Computed values

- AgCuMo6 (Pm-3, No. 200): HSE06 mean atomic volume 15.0 Å³/atom
- MoW3 (Immm), +2% biaxial strain in the (010) plane: LDA mean atomic volume 15.6 Å³/atom